Calculated properties

formula & system & functional & remark & result \\
\hline
diamond (carbon) & V$_\text{C}$-mediated In$_\text{C}$ diffusion, path: the lowest for long-range travel, charge -2 & r2SCAN meta-GGA & depends on the cell's size; this method missed its lab check & lowest eigenvalue of the saddle-point elastic dipole tensor relative to the orientation-averaged ground state (positive for lattice expansion) -23.2 eV; second-largest eigenvalue of the migration dipole tensor P$_{sad}$ − ⟨P$_{gs}$⟩, ground state averaged over its orientations, positive sign for dilation 24.2 eV; maximum eigenvalue of the elastic dipole difference P$_{saddle}$ − ⟨P$_{gs}$⟩, with ⟨ ⟩ the average over orientations (positive = expansive) 51.8 eV \\
HfO$_{2}$ in the antipolar Pbca structure with a cation-site Ti doping level of 12.5% & lattice-matched to the polar phase's (111) plane under 0% biaxial strain, own minimum-energy orientation, cation disorder from a single Hf$_{28}$Ti$_{4}$O$_{64}$ SQS & r2SCAN meta-GGA & not checked against measurements & calculated band gap (counting any defect levels) 3.3 eV \\
gaseous nOctSH & name: 1-octanethiol & G0W0@ωB97X-D3(BJ)//ωB97X-D3(BJ) & - & ionization energy of occupied level 1, counted from the highest, degenerate levels grouped 9.2 eV; ionization energy of occupied level 2, counted from the highest, degenerate levels grouped 11.0 eV; ionization energy of occupied level 3, counted from the highest, degenerate levels grouped 11.4 eV; ionization energy of occupied level 4, counted from the highest, degenerate levels grouped 11.8 eV; ionization energy of occupied level 5, counted from the highest, degenerate levels grouped 11.9 eV; ionization energy of occupied level 6, counted from the highest, degenerate levels grouped 12.2 eV \\
hydroxyl-covered m-HfO$_{2}$(-111) with terminal OH at 2.3/nm², bridging OH at 2.3/nm² and H$_{2}$O at 2.3/nm² & S atom (in SH; bonded to H, and to Hf of the surface; accepting 2 H bonds from O) of reacted H2S (split into SH (on Hf) and H (on O)), adsorbate coverage of 0.76 per nm² & r2SCAN ΔSCF on r2SCAN+rVV10 geometries & not checked against measurements; other products may be lower & S 2p3/2 binding energy shift relative to S bonded to 2 H in gas-phase H$_{2}$S -3.87 eV; initial-state S 2p3/2 chemical shift referenced to S bonded to 2 H atoms in the free H$_{2}$S molecule -1.53 eV; final-state effect on the S 2p3/2 core-electron binding energy shift from S bonded to 2 H in gaseous H$_{2}$S -2.34 eV \\